First-principles data

1. YZnAl2 in Cmcm: r2SCAN meta-GGA modulus of rigidity 57.5 GPa, E-modulus 140 GPa, Poisson's ratio 0.22, D_calc 4.48 g/cm^3, bulk modulus −V(∂P/∂V) 83.2 GPa, universal elastic anisotropy index 0.40
2. Zr8CO3 in C2/m: r2SCAN meta-GGA mean atoms-in-molecules (AIM) charge on Zr 0.87 e, mean atoms-in-molecules (AIM) charge on C -2.20 e, mean atoms-in-molecules (AIM) charge on O -1.50 e
3. FeV2O5 in Cmcm: r2SCAN+U electron effective mass m* 4.80 mₑ
4. LaNiAgSi2 in P4/nmm: r2SCAN meta-GGA ρ × λ (worst axis) 39.9 ×10⁻¹⁶ Ω m²
5. Fe2CuAl2 in R-3m: r2SCAN meta-GGA net spin moment 0.0 μB/atom
6. WCr in Pm-3m: r2SCAN meta-GGA W 5d projected DOS at the Fermi level (states/eV per W atom) 0.18, Cr 3d projected DOS at the Fermi level (states/eV per Cr atom) 0.63
7. FeRu5Al4 in P4/mmm: r2SCAN meta-GGA Vzz(Fe) -0.51 ×10²¹ V/m², quadrupole asymmetry parameter for iron 0.95
8. KNbWO6 in Ima2: r2SCAN meta-GGA Bader volume averaged over K sites 21.9 Å^3, Bader volume averaged over Nb sites 9.0 Å^3, Bader volume averaged over W sites 9.0 Å^3, Bader volume averaged over O sites 15.4 Å^3
9. Rh4Si3P in Pm: r2SCAN meta-GGA second-order elastic constant C46 2.8 GPa
10. Sc2SiO4(CO3) in P-1: HSE06 hybrid DFT computed Eg 5.8 eV
11. CaYCuTeS2 in Cmcm: r2SCAN meta-GGA Vzz(S) 3.54 ×10²¹ V/m², quadrupole asymmetry parameter for sulfur 0.44, unsigned quadrupole coupling constant (QCC) of S 5.94 MHz, frequency of the uppermost S NQR line 3.06 MHz
12. Ba2Sr2Au3 in I213: r2SCAN meta-GGA Ba 5d projected DOS at the Fermi level (states/eV per Ba atom) 0.85, Sr 4d projected DOS at the Fermi level (states/eV per Sr atom) 0.52, Au 5d projected DOS at the Fermi level (states/eV per Au atom) 0.034
13. Sr3CdPtO6 in R-3c: r2SCAN meta-GGA electron effective mass m* 0.56 mₑ
14. Ta2SiH in I4/mcm: r2SCAN meta-GGA D(EF) 0.40 per eV per atom
15. RaZnH4 in Pnma: r2SCAN + spin-orbit coupling Eg (r2SCAN+SOC) 3.60 eV
16. Ti4AuIn3 in P4/mmm: r2SCAN meta-GGA bulk modulus −V(∂P/∂V) 107 GPa